{"compound": "Ca2IrZn6", "space_group": "No. 164", "method": "DFT-r2SCAN", "number of electrons in occupied 5d states per Ir atom": 8.7, "Ir 5d-band center vs. E_F (occupied states) [eV]": -2.37, "number of electrons in occupied 3d states per Zn atom": 10, "Zn 3d-band center vs. E_F (occupied states) [eV]": -7.52}
{"compound": "K2CuF4", "space_group": "No. 64", "method": "r2SCAN+U", "number of electrons in occupied 3p states per K atom": 6.0, "occupied K 3p band centre relative to the VBM [eV]": -11.23, "number of electrons in occupied 3d states per Cu atom": 9.1, "occupied Cu 3d band centre relative to the VBM [eV]": -2.83, "number of electrons in occupied 2p states per F atom": 5.8, "occupied F 2p band centre relative to the VBM [eV]": -2.71}
{"compound": "Sc2SeS2", "space_group": "No. 71", "method": "DFT-r2SCAN", "number of electrons in occupied 3d states per Sc atom": 1.6, "number of electrons in occupied 4p states per Se atom": 4.8, "occupied Se 4p band centre relative to the VBM [eV]": -1.86, "number of electrons in occupied 3p states per S atom": 4.8, "occupied S 3p band centre relative to the VBM [eV]": -2.39}
{"compound": "Ti3SnH2", "space_group": "No. 40", "method": "DFT-r2SCAN", "number of electrons in occupied 1s states per H atom": 1.2, "H 1s-band center vs. E_F (occupied states) [eV]": -6.55}
{"compound": "Pd5Cu2Ag2", "space_group": "No. 2", "method": "DFT-r2SCAN", "number of electrons in occupied 4d states per Pd atom": 9.4, "Pd 4d-band center vs. E_F (occupied states) [eV]": -2.26, "number of electrons in occupied 3d states per Cu atom": 9.8, "Cu 3d-band center vs. E_F (occupied states) [eV]": -1.95, "number of electrons in occupied 4d states per Ag atom": 9.8, "Ag 4d-band center vs. E_F (occupied states) [eV]": -4.38}
{"compound": "SrScSi", "space_group": "No. 129", "method": "DFT-r2SCAN", "number of electrons in occupied 3d states per Sc atom": 1.9, "Sc 3d-band center vs. E_F (occupied states) [eV]": -1.56, "number of electrons in occupied 3p states per Si atom": 3.9, "Si 3p-band center vs. E_F (occupied states) [eV]": -2.00}
{"compound": "C12H20Si2", "space_group": "C2221", "method": "r2SCAN+rVV10", "number of electrons in occupied 3p states per Si atom": 2.1, "occupied Si 3p band centre relative to the VBM [eV]": -3.10, "number of electrons in occupied 2p states per C atom": 3.4, "occupied C 2p band centre relative to the VBM [eV]": -4.08, "number of electrons in occupied 1s states per H atom": 0.7, "occupied H 1s band centre relative to the VBM [eV]": -5.12}
{"compound": "PdAl4Si", "space_group": "No. 166", "method": "DFT-r2SCAN", "number of electrons in occupied 4d states per Pd atom": 9.3, "Pd 4d-band center vs. E_F (occupied states) [eV]": -4.74, "number of electrons in occupied 3p states per Al atom": 2.0, "Al 3p-band center vs. E_F (occupied states) [eV]": -4.03, "number of electrons in occupied 3p states per Si atom": 3.1, "Si 3p-band center vs. E_F (occupied states) [eV]": -4.22}
{"compound": "Sb(SH)S", "space_group": "No. 62", "method": "r2SCAN+rVV10", "number of electrons in occupied 5s states per Sb atom": 1.9, "occupied Sb 5s band centre relative to the VBM [eV]": -7.81, "number of electrons in occupied 5p states per Sb atom": 2.3, "number of electrons in occupied 1s states per H atom": 0.5, "occupied H 1s band centre relative to the VBM [eV]": -5.29, "number of electrons in occupied 3p states per S atom": 4.6}
{"compound": "Na3Pa3UN8", "space_group": "No. 166", "method": "DFT-r2SCAN", "number of electrons in occupied 5f states per U atom": 2.6, "occupied U 5f band centre relative to the VBM [eV]": -1.11, "number of electrons in occupied 2p states per N atom": 3.8, "occupied N 2p band centre relative to the VBM [eV]": -1.64}
{"compound": "C5H18Cl3N5O3RuS", "space_group": "No. 4", "method": "r2SCAN+rVV10", "number of electrons in occupied 3p states per Cl atom": 5.5, "occupied Cl 3p band centre relative to the VBM [eV]": -2.18}
{"compound": "CuH10As4O16", "space_group": "No. 2", "method": "r2SCAN+U+rVV10", "number of electrons in occupied 4p states per As atom": 1.2, "occupied As 4p band centre relative to the VBM [eV]": -5.26, "number of electrons in occupied 2p states per O atom": 5.0, "occupied O 2p band centre relative to the VBM [eV]": -2.96}
{"compound": "In5Np2Cl12", "space_group": "No. 12", "method": "r2SCAN+U", "number of electrons in occupied 5s states per In atom": 1.7, "occupied In 5s band centre relative to the VBM [eV]": -3.47, "number of electrons in occupied 5p states per In atom": 0.9, "number of electrons in occupied 6d states per Np atom": 1.6, "number of electrons in occupied 5f states per Np atom": 4.2, "occupied Np 5f band centre relative to the VBM [eV]": -1.31}
{"compound": "La3In", "space_group": "I4/mmm", "method": "DFT-r2SCAN", "number of electrons in occupied 5d states per La atom": 2.3, "La 5d-band center vs. E_F (occupied states) [eV]": -1.06, "number of electrons in occupied 4f states per La atom": 0.1, "La 4f-band center vs. E_F (occupied states) [eV]": -0.74, "number of electrons in occupied 5s states per In atom": 1.2, "In 5s-band center vs. E_F (occupied states) [eV]": -5.24}
{"compound": "LaZnGa4", "space_group": "No. 63", "method": "DFT-r2SCAN", "number of electrons in occupied 4s states per Ga atom": 1.2, "Ga 4s-band center vs. E_F (occupied states) [eV]": -6.04, "number of electrons in occupied 4p states per Ga atom": 2.0, "Ga 4p-band center vs. E_F (occupied states) [eV]": -3.44}
{"compound": "Sc4Pd3Sn", "space_group": "No. 166", "method": "DFT-r2SCAN", "number of electrons in occupied 3d states per Sc atom": 1.8, "Sc 3d-band center vs. E_F (occupied states) [eV]": -2.32, "number of electrons in occupied 4d states per Pd atom": 9.3, "Pd 4d-band center vs. E_F (occupied states) [eV]": -3.63, "number of electrons in occupied 5s states per Sn atom": 1.4, "Sn 5s-band center vs. E_F (occupied states) [eV]": -8.08}
{"compound": "Ba3PtSn3", "space_group": "No. 12", "method": "DFT-r2SCAN", "number of electrons in occupied 5p states per Ba atom": 6.0, "Ba 5p-band center vs. E_F (occupied states) [eV]": -13.98, "number of electrons in occupied 5d states per Pt atom": 9.2, "Pt 5d-band center vs. E_F (occupied states) [eV]": -3.00, "number of electrons in occupied 5s states per Sn atom": 1.6, "Sn 5s-band center vs. E_F (occupied states) [eV]": -7.07}
{"compound": "Mn2Al5", "space_group": "No. 194", "method": "DFT-r2SCAN", "number of electrons in occupied 3d states per Mn atom": 6.0, "Mn 3d-band center vs. E_F (occupied states) [eV]": -2.22, "number of electrons in occupied 3p states per Al atom": 2.2, "Al 3p-band center vs. E_F (occupied states) [eV]": -4.08}
{"compound": "MgCm2IrO6", "space_group": "No. 14", "method": "DFT-r2SCAN", "number of electrons in occupied 2p states per O atom": 4.9, "O 2p-band center vs. E_F (occupied states) [eV]": -4.10}
{"compound": "NiPtIn4", "space_group": "No. 123", "method": "DFT-r2SCAN", "number of electrons in occupied 5p states per In atom": 2.0, "In 5p-band center vs. E_F (occupied states) [eV]": -3.47}
{"compound": "Ni15GaSi4", "space_group": "No. 123", "method": "DFT-r2SCAN", "number of electrons in occupied 3d states per Ni atom": 8.9, "Ni 3d-band center vs. E_F (occupied states) [eV]": -2.15, "number of electrons in occupied 4s states per Ga atom": 1.3, "Ga 4s-band center vs. E_F (occupied states) [eV]": -7.39, "number of electrons in occupied 4p states per Ga atom": 2.5, "Ga 4p-band center vs. E_F (occupied states) [eV]": -4.41}
{"compound": "Sr3Ga2SnSi", "space_group": "Imm2", "method": "DFT-r2SCAN", "number of electrons in occupied 5p states per Sn atom": 3.6, "Sn 5p-band center vs. E_F (occupied states) [eV]": -2.01, "number of electrons in occupied 3p states per Si atom": 3.6, "Si 3p-band center vs. E_F (occupied states) [eV]": -2.06}
{"compound": "Zr3NiIrCuAl3", "space_group": "No. 174", "method": "DFT-r2SCAN", "number of electrons in occupied 4d states per Zr atom": 3.1, "Zr 4d-band center vs. E_F (occupied states) [eV]": -2.46, "number of electrons in occupied 3d states per Ni atom": 8.9, "Ni 3d-band center vs. E_F (occupied states) [eV]": -2.34, "number of electrons in occupied 5d states per Ir atom": 7.9, "Ir 5d-band center vs. E_F (occupied states) [eV]": -3.47}
{"compound": "C14H14Cl2N2OZn", "space_group": "No. 2", "method": "r2SCAN+rVV10", "number of electrons in occupied 2p states per N atom": 3.6, "occupied N 2p band centre relative to the VBM [eV]": -4.98, "number of electrons in occupied 1s states per H atom": 0.7, "occupied H 1s band centre relative to the VBM [eV]": -5.67, "number of electrons in occupied 3d states per Zn atom": 10, "occupied Zn 3d band centre relative to the VBM [eV]": -5.46}